First-principles data

## gaseous GaMe2(OMe2), name: (dimethyl ether)dimethylgallium
ωB97M-V//ωB97X-D3(BJ) results
remark: not checked against measurements
IP_ad: 4.83 eV

## WC (P-6m2), free-standing 1.33 nm diameter [0001] nanowire, 38 atoms per repeat, as W19C19, 300 K, current along the wire
r2SCAN meta-GGA results
remark: not checked against measurements; partly reconstructed from the ideal cut; magnetic here, unlike the bulk, perhaps spuriously; functionals differ widely on its moments; the k-mesh may miscount a channel
ballistic conductance: 9.09 G₀
ballistic conductance per unit area: 0.503 ×10¹⁵ S/m²
bulk-normalized ballistic conductance per area: 2.27
electrical conductivity normalized to the bulk value for the same constant relaxation time: 1.41
majority-spin fraction of the ballistic conductance: 53 %

## TiN (Fm3̄m), suspended (100)-oriented film, 4.02 nm in thickness,, 19 atomic layers, 300 K, current along [011], by projection on atomic spheres
r2SCAN meta-GGA results
proportion of the total ballistic conductance G_bal on the Ti and N atoms of plane 1 from the top: 5.0 %
proportion of the total ballistic conductance G_bal on the Ti and N atoms of plane 2 from the top: 5.8 %
proportion of the total ballistic conductance G_bal on the Ti and N atoms of plane 3 from the top: 5.1 %
proportion of the total ballistic conductance G_bal on the Ti and N atoms of plane 4 from the top: 5.2 %
proportion of the total ballistic conductance G_bal on the Ti and N atoms of plane 5 from the top: 5.3 %
proportion of the total ballistic conductance G_bal on the Ti and N atoms of plane 6 from the top: 5.1 %

## electron-attachment-induced cleavage of vapor-phase HfF(OH)₃ into neutral Hf(OH)₃ and the atomic fluorine anion
B2GP-PLYP-D3(BJ)//ωB97X-D3(BJ) results
remark: not checked against measurements
0 K thermochemical threshold energy: 3.57 eV

## diffusion of the Mo self-interstitial along the coincidence interface of tetragonal MoSi2(110) with bcc Ta(110), matched at 3:7 surface cells, rotated by 24.7°, Ta strained by 1.4% and -3.1%
RPBE results
remark: the same calculation in r2SCAN missed its lab check; an idealized interface; metastable, as the host can rebuild around the defect; the defect's lowest form includes an antisite, and might come apart; may depend on the cell's width
[1̄11] migration barrier: 1.38 eV
in-plane diffusion barrier ⊥ [1̄11]: 1.38 eV
lowest-direction migration energy relative to bulk: 0.12 eV
migration barrier in the easiest direction minus the bulk's, plus the segregation energy: -3.23 eV

## the transition state of the gas-phase silylation WO2Cl2 + SiH4 → WO2(SiH3)Cl + HCl, singlet path
ωB97X-D3(BJ) results
bond-breaking W···Cl distance: 2.61 Å
breaking-bond W-Cl MBO: 0.49
bond-breaking H···Si distance: 1.96 Å
breaking-bond H-Si MBO: 0.24
W-Si distance (forming bond): 2.68 Å
Mayer bond order between the bond-forming W and Si atoms: 0.67

## oxygen vacancy (V_O) close to the interface between amorphous Al₂O₃ and amorphous SiO₂, 4.7 Å into the amorphous SiO2 from interface 1, at a site bonded to 2 Si, Fermi level at the VBM of amorphous Al2O3, against O2 molecules
HSE06 hybrid DFT results
remark: one site in one model; a lower state of another sort isn't counted; not checked against measurements
defect formation energy in charge state +1: 4.72 eV

## gas-phase dissociative ionization e⁻ + SiMe2(OH) → SiMe2⁺ + OH + 2 e⁻
PBE0-D3(BJ)//ωB97X-D3(BJ) results
remark: not checked against measurements
0 K thermochemical threshold energy: 11.92 eV

## bare α-Al2O3(0001), Cl atom (in Cl3Ge; bonded to Ge; one of 2 alike) of reacted GeCl4 (split into Cl3Ge (on Al and O) and Cl (on Al)), coverage 0.73 per nm²
r2SCAN ΔSCF on r2SCAN+rVV10 geometries results
remark: its lab check passed, but had no case like this; other products may be lower
Cl 2p3/2 binding energy (referenced to the vacuum level of the adsorbate-free surface, calibrated to one measured line): 205.04 eV

## low-density a-InGaZnO₄ (ρ = 5.53 g/cm³), Ga atom (neighbours O at 1.83, 1.83 and 1.86 Å; H at 1.67 Å; nearest metal In at 3.02 Å; 1.67 Å from the defect) at an O vacancy holding one H (charge +1; as H on metal; the missing O was bonded to 2 In, 1 Ga and 1 Zn; nearest metals Ga at 1.7 Å, Zn at 2.0 Å, In at 2.6 Å, In at 2.9 Å and Ga at 3.2 Å)
HSE06 ΔSCF on r2SCAN geometries results
remark: not checked against measurements; a learned potential made the glass; without the cell's charged background, about 0.2 eV higher per unit of positive charge
core-electron binding energy shift ΔCEBE of Ga 2p from the Ga mean in the defect-free film: 0.66 eV

## polar o-ZrO₂ with 6.25% of the cations replaced by Al and 1.56% of the O sites left vacant as compensation, (001) film at +1% biaxial strain, one quasi-random Zr30Al2O63 cell, single domain, axis 1 the long one and 3 along the polarization as counted from fluorite
DFT-LDA results
remark: not checked against measurements
elastic modulus C11: 303 GPa
elastic modulus C22: 373 GPa
elastic modulus C33: 372 GPa
elastic modulus C23: 127 GPa
elastic modulus C13: 102 GPa
elastic modulus C12: 115 GPa

## amorphous Ga-Zn-O with Ga:Zn = 5:1, O atom (bonded to 3 Ga; 3.55 Å from the defect) at interstitial H (charge +1; as a hydroxyl; nearest metals Ga at 2.4 Å, Zn at 2.4 Å, Ga at 2.6 Å, Ga at 3.1 Å and Ga at 3.2 Å)
r2SCAN meta-GGA results
remark: such values missed their lab check; a learned potential made the glass
¹⁷O QCC (C_Q): 6.00 MHz
electric field gradient asymmetry parameter: 0.42

## gaseous Nb2Cl10, from the crystal with space group P21/c, 2 formula units per primitive cell
rev-vdW-DF2 results
total dipole moment: 0.00 D
lowest normal-mode frequency (harmonic): 39 cm⁻¹
mean distance between bonded niobium and chlorine atoms: 2.386 Å

## pristine cobalt (0001) substrate, O atom (in C5O5W; bonded to C, and to Co of the surface; O-C 1.22 Å, O-surface Co 2.09 Å) of reacted W(CO)6 (split into C5O5W (on Co) and CO (on Co)), coverage 1.19 per nm²
RPBE ΔSCF on r2SCAN+rVV10 geometries results
remark: its lab check passed, but had no case like this; other products may be lower
oxygen 1s electron binding energy below the Fermi level after calibration against a single experimental peak: 530.89 eV

## ZrO₂ (P4₂/nmc), Rh atom occupying a Zr lattice site (RhZr)
r2SCAN meta-GGA results
Rh–O nearest-neighbour bond length for charge -1: 2.03 Å
rhodium displacement from the lattice site in the -1 charge state: 0.39 Å
Rh–O nearest-neighbour bond length for charge -3: 1.99 Å
rhodium displacement from the lattice site in the -3 charge state: 1.25 Å
Rh–O nearest-neighbour bond length for charge -5: 2.01 Å
rhodium displacement from the lattice site in the -5 charge state: 1.30 Å

## initially bare MgO(100), after adsorbing 5.7 HCl per nm², removal of one surface atom as MgCl2(g), 1.41 nm² cell
HSE06//r2SCAN+rVV10 results
remark: not checked against measurements; a rebuilt layer, which a real surface needn't reach; an upper bound
ΔE_removal at the most favorable site found, with any ligands drawn from the surface: 2.36 eV

## niobium–thallium neutral-atom pair in isolation, lowest electronic state found, spin-unrestricted
scalar-relativistic r2SCAN results
twice the total spin projection (2S_z) at 1.1 Å: 2
twice the total spin projection (2S_z) at 1.3 Å: 4
twice the total spin projection (2S_z) at 1.4 Å: 4
twice the total spin projection (2S_z) at 1.5 Å: 4
twice the total spin projection (2S_z) at 1.6 Å: 4
twice the total spin projection (2S_z) at 1.8 Å: 4

## (101) face of alpha-cristobalite SiO₂ carrying 4.9 hydroxyls per square nanometre as single silanols, surface O atom (bonded to H and Si, and to Al of the adsorbate; donating an H bond to Cl; level with the adsorbate-free surface's top heavy atom) beside the adsorbed product of the step Al-O-H* + HfCl4 → Al-O-HfCl3* + HCl (earlier: AlMe3 monomer binds at O-H and loses Me as CH4, then H2O replaces the grafted group's Me with OH, releasing CH4 (twice)), coverage 0.61 per nm²
r2SCAN ΔSCF on r2SCAN+rVV10 geometries results
remark: its lab check passed, but had no case like this; the product may have lower forms
O 1s binding energy (referenced to the vacuum level of the adsorbate-free surface, calibrated to one measured line): 539.68 eV
O 1s core-level shift with respect to the substrate line: 1.71 eV
initial-state contribution to the substrate-referenced oxygen 1s binding-energy shift: 1.61 eV
O 1s final-state shift vs. the substrate line: 0.10 eV

## mercury–thallium neutral-atom pair in isolation, lowest electronic state found, relative to the separate atoms
scalar-relativistic PBE0 results
remark: not checked against measurements
interaction potential at an internuclear distance of 1 Å: 407.2 eV
interaction potential at an internuclear distance of 1.1 Å: 263.3 eV

## a-In–Ga–Zn–O with cation ratio In:Ga:Zn = 3:1:1, In atom (bonded to 5 O; to 6 O without the defect; 2.46 Å from the defect) at interstitial H (charge +1; as a hydroxyl; nearest metals In at 2.5 Å, Ga at 2.6 Å, In at 2.7 Å, In at 2.7 Å and In at 2.8 Å)
r2SCAN meta-GGA results
remark: not checked against measurements; a learned potential made the glass; without the cell's charged background, about 0.2 eV higher per unit of positive charge; with the core hole its sign may differ
initial-state indium 1s core-electron binding energy minus its mean value in the film without defects: -0.11 eV
ΔE_B(In 1s, initial state) with respect to the same site in the defect-free cell: 0.26 eV

## e + Rh(NH₂)₃ → NH₂ + Rh(NH₂)₂+ + 2e (dissociative ionization, gas phase)
r2SCAN-D4//ωB97X-D3(BJ) results
remark: not checked against measurements; a ground state's spin is unsure
0 K thermochemical threshold energy: 10.56 eV

## chromium atom replacing tellurium in a free-standing 2H-MoTe₂ monolayer
HSE06 hybrid DFT results
remark: a hybrid suits the metal reservoir poorly; not checked against measurements
formation energy when neutral (from bcc Cr and solid Te): 2.77 eV

## tetragonal P42/nmc phase of Hf₀.₅Zr₀.₅O₂ with Al (12.5% of cation sites) and Ce (6.25% of cation sites), charge-balanced by vacancies on 3.12% of the O sublattice, stress-free, one quasi-random Hf13Zr13Al4Ce2O62 cell
r2SCAN+rVV10 results
remark: the tetragonal cell is distorted, and is tetragonal only on average
ECN of Al: 4.3
average bond length of Al: 1.819 Å
ECN of Hf: 6.6
average bond length of Hf: 2.133 Å
ECN of Zr: 6.3
average bond length of Zr: 2.133 Å

## surface reaction Rh(CH₂CHCH₂)₂(ads) + H(ads) → Rh(CH₂CHCH₂)(ads) + CH₃CHCH₂(ads) on Rh(111)
rev-vdW-DF2 results
remark: this method missed its lab check; the saddle is only one stage's, and another may be higher; DFT didn't follow the whole path
activation energy E_a (reference: reactants adsorbed separately): 0.90 eV